First-principles data

m-ZrO₂(1̄11) hydroxylated with 4.5 bridging OH nm⁻², reaction O-H* + Ru(tmm)(CO)3 → O-Ru(CO)3(tmm·H)* (Ru(tmm)(CO)3 = tricarbonyl(trimethylenemethane)ruthenium) at a full inhibitor layer of ethanol (bound by EtOH + OH* → C2H5O* + H2O; 4.5 per nm²), less one molecule per cell,, 1.33 nm² surface unit cell
functional: ωB97M-V//r2SCAN+rVV10
remark: not checked against measurements; other bonds change too
E(adsorbed products) − E(separated reactants): -0.97 eV

Ru (0001), bare, HfCl4 adsorbed on a full inhibitor layer of butylsilane (bound by SiH3(nBu) → SiC4H10* + H2; 6.3 per nm²), less one molecule per cell,, 1.57 nm² supercell, gas pressure 10 Pa
functional: transition-state theory on r2SCAN+rVV10
remark: not checked against measurements; the reference layer relaxed to a lower form; with estimated vibrations
log10 θeq of the intact molecule at 250 °C, neglecting reactions: -9.8

W (110), bare, reaction AlMe3 → C3H8Al* + H* (by C-H scission; AlMe3 = trimethylaluminium) at a full inhibitor layer of aniline (bound by aniline → C6H6N* + ½ H2; 2.7 per nm²), 1.48 nm² supercell, gas pressure 10 Pa
functional: transition-state theory on r2SCAN+rVV10
remark: not checked against measurements; the inhibitors move aside, over an unknown barrier; with estimated vibrations
lg(A/s⁻¹) for the forward reaction of the adsorbed reactant, T = 250 °C: 13.1

clean TiN (100) facet, reaction [C4H9S]* + MoO2(acac)2 → acac* + [C4H9S]MoO2(acac) (MoO2(acac)2 = bis(acetylacetonato)dioxomolybdenum) at a full inhibitor layer of butanethiol (bound by BuSH → C4H9S* + ½ H2; 5.6 per nm²), less one molecule per cell,, 1.78 nm² surface unit cell
functional: optB88-vdW//r2SCAN+rVV10
remark: not checked against measurements; a higher saddle may lie on the way; a structure isn't fully relaxed; from a constrained structure, not a true saddle; the reference layer relaxed to a lower form
energy of the transition state with respect to the separated reactants: 2.47 eV

amorphous MoO3 with 4.1 OH per nm² (a model of molybdenum's native oxide), reaction O-H* + Hf(NMe2)4 → O-Hf(NMe2)3* + HNMe2 (Hf(NMe2)4 = tetrakis(dimethylamido)hafnium) at a full inhibitor layer of bis(dimethylamino)dimethylsilane (bound by SiMe2(NMe2)2 + H* → SiC4H12N* + C2H7N; 2.0 per nm²), less one molecule per cell,, 1.46 nm² cell
functional: optB88-vdW//r2SCAN+rVV10
remark: not checked against measurements; its electronic state is in doubt; one patch of a glass that a learned potential made
E(adsorbed products) − E(separated reactants): -3.26 eV
reaction energy to the fully separated products, referenced to the separated reactants: -2.12 eV

disordered RuO2 layer on Ru(0001), with 3.8 OH per nm² (a model of ruthenium's native oxide), reaction RuCp2 → C10H9Ru* + H* (by C-H scission; RuCp2 = bis(cyclopentadienyl)ruthenium), 1.57 nm² cell
functional: r2SCAN+rVV10
remark: one patch of a glass that a learned potential made
Bader charge on the reacting Ru atom in the transition state: 1.19 e
Bader charge on the reacting O atom in the transition state: -1.00 e
Bader charge on the reacting C atom in the transition state: -0.37 e
Bader charge on the reacting H atom in the transition state: 0.45 e

bare Mo(110), H2 adsorbed on a full inhibitor layer of pivalic acid (bound by tBuCOOH → C5H9O* + O* + ½ H2; 2.6 per nm²), 1.54 nm² cell
functional: r2SCAN+rVV10
μ_cell(after adsorption) − μ_cell(before adsorption), positive for the positive end outward: 0.00 e Å
adsorption-induced work function change: 0.00 eV
shift in the adsorption energy due to zero-point vibrations: 0.06 eV
adsorption entropy ΔS_ads at 250 °C and 1 bar, harmonic approximation: -74 J/(mol K)

amorphous WO3 with 4.1 OH per nm² (a model of tungsten's native oxide), carrying the product of O-H* + Ru(EtCp)(NC4H4) → O-Ru(EtCp)* + pyrrole, reaction Ru(EtCp)* + H2 → RuH(EtCp)* + H* (with that H on an atom that held the fragment), 1.46 nm² surface unit cell
functional: HSE06-D3(BJ)//r2SCAN+rVV10
remark: not checked against measurements; one patch of a glass that a learned potential made; the reference surface relaxed to a lower form
energy of the transition state with respect to the separated reactants: 0.93 eV
E(adsorbed products) − E(separated reactants): 0.23 eV

non-crystalline SiO₂ with an areal fluorine density of 4.1 atoms nm⁻², reaction F* + Hf(MeCp)2Me(OMe) → Me* + Hf(MeCp)2F(OMe) (Hf(MeCp)2Me(OMe) = methoxo(methyl)bis(methylcyclopentadienyl)hafnium), 1.45 nm² supercell, gas pressure 10 Pa
functional: transition-state theory on HSE06-D3(BJ)//r2SCAN+rVV10
remark: r2SCAN+rVV10 missed its lab check on sticking probabilities; a lower path may exist; one patch of a glass that a learned potential made; the adsorbed molecule has a nearly broken bond; the slab has a lower form; with estimated vibrations
log₁₀ of the net reaction rate per surface site (s⁻¹) at 150 °C, side reactions ignored: -9.9
log₁₀ of the net reaction rate per surface site (s⁻¹) at 250 °C, side reactions ignored: -8.9
log₁₀ of the net reaction rate per surface site (s⁻¹) at 350 °C, side reactions ignored: -8.1
log₁₀ of the net reaction rate per surface site (s⁻¹) at 450 °C, side reactions ignored: -7.6

4H-SiC(0001), with one H on each top Si atom, reaction Si-H* + MoF6 → Si-F* + MoHF5, 0.98 nm² cell, gas at 10 Pa
functional: transition-state theory on optB88-vdW//r2SCAN+rVV10
remark: r2SCAN+rVV10 missed its lab check on sticking probabilities; on the hexagonally stacked one of this polytype's two terraces
log10(k_rev/s⁻¹) at 250 °C: -1.8
decadic logarithm of the reaction probability per incident molecule at 250 °C: -15.0

Rh (111), bare, reaction Hf(NMe2)4 → Hf(NMe2)3* + NMe2* (Hf(NMe2)4 = tetrakis(dimethylamido)hafnium) at a full inhibitor layer of aniline (bound by aniline → C6H6N* + ½ H2; 3.0 per nm²), 0.99 nm² surface unit cell
functional: r2SCAN+rVV10
remark: not checked against measurements; r2SCAN+rVV10's magnetism here may be an artefact; the inhibitors move aside, over an unknown barrier
E(adsorbed products) − E(separated reactants): -0.45 eV

amorphous HfO₂ surface with an OH density of 6.7 nm⁻², H2O adsorbed on a full inhibitor layer of 2,2,6,6-tetramethyl-3,5-heptanedione (enol) (bound by Hthd + OH* → C11H19O2* + H2O; 1.7 per nm²), 1.19 nm² surface unit cell
functional: transition-state theory on rev-vdW-DF2//r2SCAN+rVV10
remark: r2SCAN+rVV10 missed its lab check on layers' densities and losses; one patch of a glass that a learned potential made
Arrhenius activation energy for molecular desorption (250 °C): 0.91 eV
log10 of the molecular desorption rate constant in s⁻¹ at 150 °C: 6.0
log10 of the molecular desorption rate constant in s⁻¹ at 250 °C: 8.1
log10 of the molecular desorption rate constant in s⁻¹ at 350 °C: 9.5
log10 of the molecular desorption rate constant in s⁻¹ at 450 °C: 10.5

Cu (111), bare, TiI4 adsorbed, 0.88 nm² surface unit cell
functional: transition-state theory on r2SCAN+rVV10
Arrhenius activation energy for molecular desorption (250 °C): 3.13 eV
lg(A/s⁻¹) for desorption of the undissociated molecule, T = 250 °C: 16.9
log10 of the molecular desorption rate constant in s⁻¹ at 150 °C: -20.3
log10 of the molecular desorption rate constant in s⁻¹ at 250 °C: -13.2
log10 of the molecular desorption rate constant in s⁻¹ at 350 °C: -8.4
log10 of the molecular desorption rate constant in s⁻¹ at 450 °C: -4.9

bare noncrystalline Al₂O₃, reaction Ru(tmm)(CO)3 → RuC7H6O3* (in which its C bonds to the surface's O; Ru(tmm)(CO)3 = tricarbonyl(trimethylenemethane)ruthenium), 1.11 nm² supercell, gas pressure 10 Pa
functional: transition-state theory on ωB97M-V//r2SCAN+rVV10
remark: r2SCAN+rVV10 missed its lab check on sticking probabilities; one patch of a glass that a learned potential made; the adsorbed molecule has a nearly broken bond; with estimated vibrations
base-10 logarithm of the unimolecular rate constant from the adsorbed state in s⁻¹ at 250 °C: 6.0

pristine Ir(111) against a methylated amorphous SiO₂ model of SiOCH bearing 2.8 Si-CH₃ and 1.4 OH groups per nm², initial uptake of bis(ethylcyclopentadienyl)ruthenium with no inhibitor, precursor partial pressure 10 Pa
functional: transition-state theory on optB88-vdW//r2SCAN+rVV10 (no better than guessing on published processes)
remark: r2SCAN+rVV10 missed its lab check on sticking probabilities; first steps on ideal surfaces, not a film's selectivity; one patch of a glass that a learned potential made; the limits are for a further step that takes 1 s or no time; the slab may have a lower form; this approach missed its lab check on selectivity; uptake on Ir(111) may be too high; uptake on SiOCH may be too high
lower limit of log10 of the uptake-rate ratio Ir(111)/SiOCH at 150 °C: 14.4
upper limit of log10 of the uptake rate on Ir(111) over that on SiOCH at 150 °C: 18.1

Co (0001), bare, reaction HfCp2Cl2 → C10H9Cl2Hf* + H* (by C-H scission; HfCp2Cl2 = dichlorobis(cyclopentadienyl)hafnium), 0.84 nm² supercell, gas pressure 10 Pa
functional: transition-state theory on rev-vdW-DF2//r2SCAN+rVV10
remark: this method missed its lab check on sticking probabilities; with estimated vibrations
log10(k_rev/s⁻¹) at 250 °C: 3.9
decadic logarithm of the reaction probability per incident molecule at 250 °C: 0.0

beta-Si₃N₄ (0001) with 6.0 OH and 6.0 NH groups per nm², reaction N-H* + Ru(C6H6)(chd) → N-Ru(chd)(C6H6·H)* (Ru(C6H6)(chd) = (benzene)(1,3-cyclohexadiene)ruthenium), 1.50 nm² supercell, gas pressure 10 Pa
functional: transition-state theory on rev-vdW-DF2//r2SCAN+rVV10
remark: this method missed its lab check on sticking probabilities; a lower path may exist; a structure isn't fully relaxed; other bonds change too; the saddle may be that of another motion; the slab has a lower form; with estimated vibrations
base-10 logarithm of the unimolecular rate constant from the adsorbed state in s⁻¹ at 250 °C: -19.7

hexagonal La₂O₃(0001) surface with a hydroxyl density of 10.0 OH/nm², reaction C6H6N* + H* → aniline at a full inhibitor layer of aniline (bound by aniline + OH* → C6H6N* + H2O; 3.3 per nm²), 1.20 nm² surface unit cell
functional: transition-state theory on rev-vdW-DF2//r2SCAN+rVV10
remark: r2SCAN+rVV10 missed its lab check on layers' densities and losses; the slab has a lower form; the surface has many forms, and lower ones may exist
Arrhenius activation energy in the forward direction at 250 °C: 0.60 eV
log10(kf/s⁻¹) at 250 °C: 7.5
log10(k_rev/s⁻¹) at 250 °C: 11.3

Pt (111), bare, reaction Ru(dmpd)2 → C14H21Ru* + H* (by C-H scission; Ru(dmpd)2 = bis(2,4-dimethylpentadienyl)ruthenium), 1.07 nm² surface unit cell
functional: RPBE//r2SCAN+rVV10
remark: r2SCAN+rVV10 missed its lab check on barriers; a higher saddle may lie on the way; its electronic state is in doubt; the adsorbed molecule has a nearly broken bond
activation energy from the adsorbed state: 1.09 eV

distorted cubic TaN(100), bare, HfCl4 adsorbed on a full inhibitor layer of bis(dimethylamino)dimethylsilane (bound by SiMe2(NMe2)2 → SiC4H12N* + C2H6N*; 1.3 per nm²), 1.54 nm² supercell, gas pressure 10 Pa
functional: transition-state theory on optB88-vdW//r2SCAN+rVV10
remark: not checked against measurements; its electronic state is in doubt; the ideal slab's distortion is peculiar to this cell; with estimated vibrations
log10 θeq of the intact molecule at 250 °C, neglecting reactions: -0.5

hydroxylated wurtzite ZnO(0001), with 5.6 bridging OH per nm², reaction [C4H9S]* + Hf(NMe2)4 → NMe2* + [C4H9S]Hf(NMe2)3 (Hf(NMe2)4 = tetrakis(dimethylamido)hafnium) at a full inhibitor layer of butanethiol (bound by BuSH + OH* → C4H9S* + H2O; 5.5 per nm²), 1.44 nm² cell, gas at 10 Pa
functional: transition-state theory on optB88-vdW//r2SCAN+rVV10
remark: not checked against measurements; from a constrained structure, not a true saddle; the final products' energy is unknown; the polar slab has an unscreened field; with estimated vibrations
log₁₀ of the net reaction rate per surface site (s⁻¹) at 150 °C, side reactions ignored: -85.9
log₁₀ of the net reaction rate per surface site (s⁻¹) at 250 °C, side reactions ignored: -70.9
log₁₀ of the net reaction rate per surface site (s⁻¹) at 350 °C, side reactions ignored: -60.8